Calculations on gaseous RuO2F2 (name: difluorodioxoruthenium) with ωB97M-V without VV10//ωB97X-D3(BJ) (remark: not checked against measurements) yield an α<sub>iso</sub> (static, electronic) of 6.45 Å^3.
With ωB97M-V without VV10//ωB97X-D3(BJ), we obtain for gaseous HfCl(NH2)2 (name: diamidochlorohafnium) (remark: not checked against measurements) an α<sub>iso</sub> (static, electronic) of 12.3 Å^3.
With ωB97M-V without VV10//ωB97X-D3(BJ), we obtain for gaseous SnH3(NHMe) (name: trihydrido(methylamido)tin) (remark: not checked against measurements) an α<sub>iso</sub> (static, electronic) of 9.45 Å^3.
Calculations on gaseous MoMe3 (name: trimethylmolybdenum) with ωB97M-V without VV10//ωB97X-D3(BJ) (remark: not checked against measurements) yield an α<sub>iso</sub> (static, electronic) of 13.6 Å^3.
With ωB97M-V without VV10//ωB97X-D3(BJ), we obtain for gaseous ZrCl2(OMe)2 (name: dichlorodimethoxozirconium) (remark: not checked against measurements) an α<sub>iso</sub> (static, electronic) of 15.7 Å^3.
Calculations on gaseous In(SiCl3)Cl2 (name: dichloro(trichlorosilyl)indium) with ωB97M-V without VV10//ωB97X-D3(BJ) (remark: not checked against measurements) yield an α<sub>iso</sub> (static, electronic) of 19.7 Å^3.
Calculations on gaseous Cu(NEtMe) (name: (ethylmethylamido)copper) with ωB97M-V without VV10//ωB97X-D3(BJ) (remark: not checked against measurements) yield an α<sub>iso</sub> (static, electronic) of 11.9 Å^3.
Calculations on gaseous Ga(NHMe)3 (name: tris(methylamido)gallium) with ωB97M-V without VV10//ωB97X-D3(BJ) (remark: not checked against measurements) yield an α<sub>iso</sub> (static, electronic) of 13.8 Å^3.
Calculations on gaseous GeH2(PH3) (name: dihydrido(phosphine)germanium) with ωB97M-V without VV10//ωB97X-D3(BJ) (remark: not checked against measurements) yield an α<sub>iso</sub> (static, electronic) of 10.6 Å^3.
With ωB97M-V without VV10//ωB97X-D3(BJ), we obtain for gaseous BCl2(OtBu) (name: (tert-butoxy)dichloroborane) (remark: not checked against measurements) an α<sub>iso</sub> (static, electronic) of 14.2 Å^3.
With ωB97M-V without VV10//ωB97X-D3(BJ), we obtain for gaseous Ga(NEtMe)2 (name: bis(ethylmethylamido)gallium) (remark: not checked against measurements) an α<sub>iso</sub> (static, electronic) of 19.8 Å^3.
With ωB97M-V without VV10//ωB97X-D3(BJ), we obtain for gaseous AlMe3(PMe3) (name: trimethyl(trimethylphosphine)aluminium) (remark: not checked against measurements) an α<sub>iso</sub> (static, electronic) of 19.6 Å^3.
Calculations on gaseous Si(OEt)4 (name: tetraethoxysilane (TEOS)) with ωB97M-V without VV10//ωB97X-D3(BJ) (remark: not checked against measurements) yield an α<sub>iso</sub> (static, electronic) of 20.2 Å^3.
Calculations on gaseous InHBr2 (name: dibromohydridoindium) with ωB97M-V without VV10//ωB97X-D3(BJ) (remark: not checked against measurements) yield an α<sub>iso</sub> (static, electronic) of 12.0 Å^3.
With ωB97M-V without VV10//ωB97X-D3(BJ), we obtain for gaseous IrOBr4 (name: tetrabromooxoiridium) (remark: not checked against measurements) an α<sub>iso</sub> (static, electronic) of 20.9 Å^3.
With ωB97M-V without VV10//ωB97X-D3(BJ), we obtain for gaseous GaCl3(NMe3) (name: trichloro(trimethylamine)gallium) (remark: not checked against measurements) an α<sub>iso</sub> (static, electronic) of 16.9 Å^3.
Calculations on gaseous IrCl(CO)3 (name: tricarbonylchloroiridium) with ωB97M-V without VV10//ωB97X-D3(BJ) (remark: not checked against measurements) yield an α<sub>iso</sub> (static, electronic) of 14.4 Å^3.
With ωB97M-V without VV10//ωB97X-D3(BJ), we obtain for gaseous PtOCl (name: chlorooxoplatinum) (remark: not checked against measurements; a ground state's spin is unsure; spin-contaminated) an α<sub>iso</sub> (static, electronic) of 8.30 Å^3.
Calculations on gaseous SF3Cl (name: chlorotrifluorosulfur) with ωB97M-V without VV10//ωB97X-D3(BJ) (remark: not checked against measurements) yield an α<sub>iso</sub> (static, electronic) of 6.29 Å^3.
Calculations on gaseous MgH(vinyl) (name: hydrido(vinyl)magnesium) with ωB97M-V without VV10//ωB97X-D3(BJ) (remark: not checked against measurements) yield an α<sub>iso</sub> (static, electronic) of 8.34 Å^3.
With ωB97M-V without VV10//ωB97X-D3(BJ), we obtain for gaseous LuI3 (name: lutetium triiodide) (remark: not checked against measurements) an α<sub>iso</sub> (static, electronic) of 21.3 Å^3.
Calculations on gaseous SnCl(OH)2 (name: chlorodihydroxotin) with ωB97M-V without VV10//ωB97X-D3(BJ) (remark: not checked against measurements) yield an α<sub>iso</sub> (static, electronic) of 9.69 Å^3.
Calculations on gaseous AlH(NHMe) (name: hydrido(methylamido)aluminium) with ωB97M-V without VV10//ωB97X-D3(BJ) (remark: not checked against measurements) yield an α<sub>iso</sub> (static, electronic) of 9.24 Å^3.
With ωB97M-V without VV10//ωB97X-D3(BJ), we obtain for gaseous HfCl3(NSi2H6) (name: trichloro(disilylamido)hafnium) (remark: not checked against measurements) an α<sub>iso</sub> (static, electronic) of 20.5 Å^3.